First-principles data

We ran CCSD(T)//ωB97X-D3(BJ) on gaseous BH2(AsH3) (name: (arsine)dihydridoboron) (remark: not checked against measurements) and found that its anion vertical detachment energy (after anion rearrangement) is 3.29 eV.
When the gas-phase reaction [Ag(iPr-fmd)]2 → 2 Ag(iPr-fmd) (iPr-fmd: N,N'-diisopropylformamidinato) is calculated with a collision-limit estimate on ωB97M-V//PBE0-D3(BJ) (remark: not checked against measurements), the upper limit of log10 k∞ (k∞ in s⁻¹) at 200 °C is -16.1, the upper limit of log10 k∞ (k∞ in s⁻¹) at 300 °C is -9.7 and the upper limit of log10 k∞ (k∞ in s⁻¹) at 400 °C is -5.2.
When O_F in α-AlF3 is calculated with hybrid DFT (HSE06) (remark: not checked against measurements), the zero-phonon energy for electron capture at a centre of charge 0 is 5.34 eV, the reorganization energy for electron capture by the q = 0 defect is 2.05 eV, the ⟨ħω⟩ (e⁻ capture, initial q = 0) is 71 meV, the S (Huang–Rhys, lower bound) for e⁻ capture at q = 0 is 28.7, the classical barrier for nonradiative electron capture in the 0 charge state is 1.32 eV and the emission peak energy for radiative electron capture in charge state 0 is 3.29 eV.
We ran r2SCAN+rVV10 on layered hexagonal (held flat) GaN with Si on 6.25% of the cation sites and compensating vacancies on 2.08% of the cation sites (stress-free, one quasi-random Ga44Si3N48 cell) (remark: not checked against measurements) and found that its lattice parameter a is 3.276 angstrom and its lattice constant c is 4.712 angstrom.